Computed values

* Ti4In2CO (P-3m1), -0.5% biaxial strain in the (0001) plane: DFT-LDA average DOS within approximately ±0.2 eV of the Fermi level 0.532 states/eV per atom
* NbAs (P6_3/mmc, #194): GGA-PBEsol average DOS within approximately ±0.2 eV of the Fermi level 0.493 states/eV per atom
* Cu, 3 GPa: LAK average DOS within approximately ±0.2 eV of the Fermi level 0.287 states/eV per atom, average Fermi velocity 11.50 10⁵ m/s
* HfNbC2 (P-6m2, #187): GGA-PBE average DOS within approximately ±0.2 eV of the Fermi level 0.435 states/eV per atom
* VNbC2 (P-6m2), at 10 GPa: WC average DOS within approximately ±0.2 eV of the Fermi level 0.815 states/eV per atom, average Fermi velocity 2.897 10⁵ m/s, degree of spin polarisation around E_F 0.22 %, maximum site-projected spin moment 0.374 μB
* PdNiGe2 (Pmn2_1, #31): rSCAN average DOS within approximately ±0.2 eV of the Fermi level 0.253 states/eV per atom
* MnFe4Co2 (Fmm2, #42), +1.6% equibiaxial strain in (001): DFT-LDA average DOS within approximately ±0.2 eV of the Fermi level 1.127 states/eV per atom, degree of spin polarisation around E_F -10.86 %, maximum site-projected spin moment 2.614 μB
* AuAsSSe (Amm2, #38), 1 GPa: LAK average DOS within approximately ±0.2 eV of the Fermi level 0.147 states/eV per atom
* MnHgSe2 (R3m, #160): r²SCAN (remark: not the ground state; doubtful) average DOS within approximately ±0.2 eV of the Fermi level 0.009 states/eV per atom
* Ag3In3SnSb (Pm, #6), -2.4% equibiaxial strain in (010): r²SCAN average DOS within approximately ±0.2 eV of the Fermi level 0.342 states/eV per atom, E_strain 3.878 meV atom⁻¹, mean biaxial stress (tension positive) -1.361 GPa
* BiPd (P63/mmc): SCAN average DOS within approximately ±0.2 eV of the Fermi level 0.447 states/eV per atom, average Fermi velocity 8.690 10⁵ m/s
* TiWC2 (R-3m, #166): WC average DOS within approximately ±0.2 eV of the Fermi level 0.342 states/eV per atom
* Hf2NiCu (Amm2, #38): revTPSS average DOS within approximately ±0.2 eV of the Fermi level 0.980 states/eV per atom, average Fermi velocity 2.195 10⁵ m/s
* CoCuAl2 (P4/mmm), at 10 GPa: GGA-PBEsol average DOS within approximately ±0.2 eV of the Fermi level 0.448 states/eV per atom
* Ni6Ag2BiSb (Pmm2, #25): GGA-PBEsol average DOS within approximately ±0.2 eV of the Fermi level 0.745 states/eV per atom
* Y2PdInSn4 (P4/mmm, #123): LAK average DOS within approximately ±0.2 eV of the Fermi level 0.436 states/eV per atom